MACE-MPA-0 (machine-learned potential) gives FeB-type TiSi (space group No. 62) (+3% biaxial strain in the (010) plane, other dimensions held) an energy relative to the unstrained structure of 24.36 meV per atom and an average in-plane stress (σ_xx + σ_yy)/2 (tensile > 0) of 8.169 GPa.

DFT (LDA) predicts that ordered Ge0.75Si0.25 (space group No. 31) (+1.5% uniaxial strain along [001], other dimensions held) has an energy relative to the unstrained structure of 2.439 meV per atom and a tension-positive uniaxial stress of 2.393 GPa.

DFT-PBEsol predicts that InAsO4 (space group No. 152) (+0.8% biaxial strain in the (0001) plane) has an energy relative to the unstrained structure of -0.150 meV per atom and an average in-plane stress (σ_xx + σ_yy)/2 (tensile > 0) of 0.279 GPa.

DFT-PBEsol predicts that Cd3SeTe2 (space group No. 5) (+3% biaxial strain in the (001) plane, other dimensions held) (remark: doubtful) has an energy relative to the unstrained structure of 15.38 meV per atom.

PET-OMAD-S (machine-learned potential) gives ZrTi3Si3Ge (space group Pm) (-0.75% biaxial strain in the (010) plane) an energy relative to the unstrained structure of 1.452 meV per atom and an average in-plane stress (σ_xx + σ_yy)/2 (tensile > 0) of -1.967 GPa.

SevenNet-0 (machine-learned potential) predicts that TlPt5Si (space group No. 123) (+1.5% biaxial strain in the (001) plane) has an energy relative to the unstrained structure of 3.760 meV per atom and an average in-plane stress (σ_xx + σ_yy)/2 (tensile > 0) of 2.347 GPa.

PET-OMat-S (machine-learned potential) predicts that ordered Sn0.5Ge0.25Si0.25 (space group No. 160) (+3.6% biaxial strain in the (0001) plane, other dimensions held) has an energy relative to the unstrained structure of 25.84 meV per atom and an average in-plane stress (σ_xx + σ_yy)/2 (tensile > 0) of 3.651 GPa.

PET-OMat-S (machine-learned potential) predicts that 24R-ZnS (-1.5% biaxial strain in the (11-20) plane) has an energy relative to the unstrained structure of 3.779 meV per atom and an average in-plane stress (σ_xx + σ_yy)/2 (tensile > 0) of -1.981 GPa.

EAM (force field) gives Mo2WTa2 (space group No. 12) (+1.5% biaxial strain in the (001) plane, other dimensions held) an energy relative to the unstrained structure of 12.50 meV per atom and an average in-plane stress (σ_xx + σ_yy)/2 (tensile > 0) of 7.791 GPa.

SevenNet-l3i5 (machine-learned potential) gives an isolated sheet of Sb2STe2 (+2.25% biaxial strain in its plane) an energy relative to the unstrained structure of 5.725 meV per atom and a mean normal membrane stress (tension positive) of 1.300 N/m.

DFT-PBE predicts that ordered Na0.5Li0.5NbO3 (space group No. 146) (+1.6% biaxial strain in the (11-20) plane, other dimensions held) has an energy relative to the unstrained structure of 3.526 meV per atom and an average in-plane stress (σ_xx + σ_yy)/2 (tensile > 0) of 3.032 GPa.

PET-OMAD-S (machine-learned potential) predicts that Ti3TaSi4 (space group No. 47) (-1.6% uniaxial strain along [100]) has an energy relative to the unstrained structure of 1.292 meV per atom and a tension-positive uniaxial stress of -1.791 GPa.

MACE-MPA-0 (machine-learned potential) gives ordered Mg0.5Zn0.5O (space group No. 166) (+2% uniaxial strain along [0001]) an energy relative to the unstrained structure of 3.199 meV per atom and a tension-positive uniaxial stress of 5.179 GPa.

MACE-MPA-0 (machine-learned potential) predicts that ZnCdEuP2 (space group No. 156) (+3% biaxial strain in the (11-20) plane) has an energy relative to the unstrained structure of 12.67 meV per atom and an average in-plane stress (σ_xx + σ_yy)/2 (tensile > 0) of 2.966 GPa.

DFT-PBE predicts that ordered PbHf0.5Ti0.5O3 (space group No. 25) (+1% biaxial strain in the (001) plane) has an energy relative to the unstrained structure of 1.708 meV per atom and an average in-plane stress (σ_xx + σ_yy)/2 (tensile > 0) of 1.936 GPa.

PET-MAD-S 1.6 (machine-learned potential) gives ordered Cd0.5Hg0.5S0.5Te0.5 (space group No. 25) (-0.5% biaxial strain in the (001) plane) an energy relative to the unstrained structure of 0.196 meV per atom and an average in-plane stress (σ_xx + σ_yy)/2 (tensile > 0) of -0.211 GPa.

GFN1-xTB (tight binding) gives wurtzite AlAs (space group No. 186) (+2% biaxial strain in the (0001) plane) an energy relative to the unstrained structure of 7.205 meV per atom and an average in-plane stress (σ_xx + σ_yy)/2 (tensile > 0) of 2.563 GPa.

PET-MAD-S 1.6 (machine-learned potential) predicts that VMoCo2Si2 (space group Pmn21) (-0.75% biaxial strain in the (001) plane) has an energy relative to the unstrained structure of 1.772 meV per atom and an average in-plane stress (σ_xx + σ_yy)/2 (tensile > 0) of -3.170 GPa.

PET-MAD-S 1.6+D3(BJ) (machine-learned potential) predicts that SnHfO4 (space group No. 65) (-1.2% uniaxial strain along [001]) has an energy relative to the unstrained structure of 1.973 meV per atom and a tension-positive uniaxial stress of -4.264 GPa.

PET-OMat-S (machine-learned potential) predicts that BiMg14LiO16 (space group No. 123) (-1% biaxial strain in the (001) plane) has an energy relative to the unstrained structure of 1.817 meV per atom and an average in-plane stress (σ_xx + σ_yy)/2 (tensile > 0) of -2.911 GPa.

MACE-MPA-0 (machine-learned potential) predicts that SnRuBa2O6 (space group No. 123) (-1% biaxial strain in the (001) plane) has an energy relative to the unstrained structure of 2.272 meV per atom and an average in-plane stress (σ_xx + σ_yy)/2 (tensile > 0) of -2.649 GPa.

EAM (force field) gives Cu4Ni2Pt (space group No. 160) (+1% uniaxial strain along [0001]) an energy relative to the unstrained structure of 0.787 meV per atom and a tension-positive uniaxial stress of 2.109 GPa.

non-SCC DFTB (tight binding) predicts that SiC (space group P63/mmc) (+1% uniaxial strain along [11-20]) has an energy relative to the unstrained structure of 1.445 meV per atom and a tension-positive uniaxial stress of 3.949 GPa.

GFN1-xTB (tight binding) gives Ga2AlAs3 (space group Imm2) (+1.6% uniaxial strain along [010]) an energy relative to the unstrained structure of 1.397 meV per atom and a tension-positive uniaxial stress of 1.172 GPa.

WC predicts that CoMn (space group No. 123) (-2% biaxial strain in the (110) plane) (remark: doubtful: it includes the strain energy of another functional's geometry) has an energy relative to the unstrained structure of 14.84 meV per atom.

DFT-PBEsol predicts that ordered Sn0.5Si0.5O2 (space group No. 65) (+2% biaxial strain in the (001) plane) has an energy relative to the unstrained structure of 9.219 meV per atom and an average in-plane stress (σ_xx + σ_yy)/2 (tensile > 0) of 7.517 GPa.

DFT-PBEsol predicts that BiNi2Y2Sb (space group No. 160) (+3% biaxial strain in the (0001) plane, other dimensions held) has an energy relative to the unstrained structure of 24.00 meV per atom and an average in-plane stress (σ_xx + σ_yy)/2 (tensile > 0) of 5.738 GPa.

DFT-PBE gives Al3Ag (space group No. 123) (-3% biaxial strain in the (001) plane) an energy relative to the unstrained structure of 19.41 meV per atom and an average in-plane stress (σ_xx + σ_yy)/2 (tensile > 0) of -6.541 GPa.

r2SCAN+D3(BJ) predicts that ordered Hf0.5Zr0.25Ti0.25O2 (space group No. 21) (+1.2% biaxial strain in the (001) plane) has an energy relative to the unstrained structure of 2.326 meV per atom and an average in-plane stress (σ_xx + σ_yy)/2 (tensile > 0) of 2.317 GPa.

DFT-r2SCAN gives AuInO2 (space group R-3m) (-1% uniaxial strain along [11-20]) an energy relative to the unstrained structure of 0.648 meV per atom and a tension-positive uniaxial stress of -1.389 GPa.

SevenNet-0 (machine-learned potential) gives K2AgVSe4 (space group Fddd) (-2% biaxial strain in the (001) plane) an energy relative to the unstrained structure of 2.358 meV per atom and an average in-plane stress (σ_xx + σ_yy)/2 (tensile > 0) of -0.647 GPa.

MACE-MPA-0+D3(BJ) (machine-learned potential) gives MnTiSr2O6 (space group No. 225) (+5.4% shear strain between [001] and [110]) an energy relative to the unstrained structure of 10.55 meV per atom and a shear stress τ of 5.448 GPa.